Calculated properties

- reaction CH$_{3}$NC(CH$_{3}$)NCH$_{2}$* + O* → CH$_{3}$NC(CH$_{3}$)NCH* + OH* on the Ir(111) surface: harmonic transition-state theory on optB88-vdW//rev-vdW-DF2 (remark: the same calculation in rev-vdW-DF2 missed its lab check on barriers) log₁₀(k$_{1}$/s⁻¹), forward step, per site with θ = 1 for each adsorbed reactant, T = 200 °C -0.3, log₁₀(k$_{1}$/s⁻¹), forward step, per site with θ = 1 for each adsorbed reactant, T = 300 °C 2.0, log₁₀(k$_{1}$/s⁻¹), forward step, per site with θ = 1 for each adsorbed reactant, T = 400 °C 3.7, log10 of the reverse reaction rate per site in s⁻¹ at unit coverages and 300 °C 5.4
- the reaction CH3C(CH2)CH3* → CH3C(CH)CH3* + H* on Ru(10-11): harmonic transition-state theory on optB88-vdW//rev-vdW-DF2 (remark: the same calculation in rev-vdW-DF2 missed its lab check on barriers) 200 °C forward rate constant, log10(k/s⁻¹) 10.3, 300 °C forward rate constant, log10(k/s⁻¹) 10.8, 400 °C forward rate constant, log10(k/s⁻¹) 11.2, log10 of the reverse reaction rate per site in s⁻¹ at unit coverages and 300 °C 6.9, reactive sticking coefficient at 300 °C (log10) 0.0
- surface reaction Zn(C$_{2}$H$_{5}$)$_{2}$F_ads → Zn(C$_{2}$H$_{5}$)F_ads + C$_{2}$H$_{5}$_ads over Mo(110): harmonic transition-state theory on RPBE//rev-vdW-DF2 (remark: a bond is so stretched that an adsorbate may be little more than its pieces; only an estimate, as no saddle converged) 200 °C forward rate constant, log10(k/s⁻¹) 10.6, 300 °C forward rate constant, log10(k/s⁻¹) 10.8, 400 °C forward rate constant, log10(k/s⁻¹) 11.0
- bond scission in CCHCHCCHC* to give CHCCHCHC* and a carbon adatom on Rh(111) with a pre-existing nitrogen adlayer of 4.0 atoms per nm², 1.01 nm² surface supercell: harmonic transition-state theory on r2SCAN+rVV10//rev-vdW-DF2 (remark: the same calculation in rev-vdW-DF2 missed its lab check on clean surfaces' barriers; the layer rearranges into a higher form than its reference, and a lower one may exist; the slab's lower magnetic state isn't used) 200 °C forward rate constant, log10(k/s⁻¹) -3.3, 300 °C forward rate constant, log10(k/s⁻¹) -0.3, 400 °C forward rate constant, log10(k/s⁻¹) 1.8, log10 of the reverse reaction rate per site in s⁻¹ at unit coverages and 300 °C 1.7